B2GP-PLYP-D3(BJ)//ωB97X-D3(BJ) run on the gas-phase dissociative electron attachment e⁻ + Ge(OH)(dmamp) → Ge(dmamp)⁻ (rearranged) + OH, dmamp: 1-dimethylamino-2-methyl-2-propoxo (remark: not checked against measurements) finished: thermodynamic energy threshold E_thr at 0 K = 4.39 eV
binary-encounter-Bethe (BEB) theory on Hartree-Fock orbitals with an ωB97M-V threshold run on gaseous ZnEt(OtBu), name: (tert-butoxo)(ethyl)zinc (remark: not checked against measurements) finished: Maxwellian electron-impact ionization rate coefficient at T_e = 2 eV = 3.8e-16 m³/s, Maxwellian electron-impact ionization rate coefficient at T_e = 3 eV = 3.2e-15 m³/s, Maxwellian electron-impact ionization rate coefficient at T_e = 5 eV = 2.3e-14 m³/s, Maxwellian electron-impact ionization rate coefficient at T_e = 10 eV = 1.3e-13 m³/s
r²SCAN run on Al-doped 4H-SiC (P6₃mc, 1.0×10²¹ cm⁻³, 2.08% of C sites substituted), periodic array of neutral dopants, site beside 4 Si (hexagonal), at the undoped r2SCAN lattice, site symmetry 3m (remark: not checked against measurements; another form is close in energy, and other methods may prefer it) finished: avg. NN bond length at the Al atom = 2.207 Å, shortest bond length around Al = 2.197 Å, longest Al nearest-neighbor bond length = 2.210 Å, displacement Δr of Al relative to the host lattice site = 0.02 Å, total magnetic moment per dopant = 1 μB, mean bond distance between the atom to be replaced and its first neighbours in the perfect host crystal = 1.886 Å
r²SCAN+rVV10 run on unsupported (001) nanosheet comprising 4 cationic layers of m-ZrO2 (P21/c), with 2 H2O taken up on each face per 27 Å² cell (remark: not checked against measurements; sensitive to the arrangement of H; the k-mesh can miss a band edge) finished: E_vac − E_CBM(bulk) averaged over both faces = 2.25 eV